formula & symmetry & system & functional & remark & result \\
\hline
Rb3CsTeHI & #44 & strained +3% in shear between [100] and [010] & DFT-PBEsol & without LO-TO splitting & highest Γ-point phonon frequency 698 1/cm \\
Sn2Au & #58 & - & DFT-PBEsol & - & average DOS within approximately ±0.2 eV of the Fermi level 0.338 states/eV per atom; unscreened plasma energy averaged over polarisation directions 5.779 eV; ⟨ρλ⟩ (orientational average) 15.25 10⁻¹⁶ Ω m² \\